Computed values

Q: What does PBEsol give for Mg2PbHg9S6Te6 [Cm]?
A: The formation energy is -0.25 eV/atom.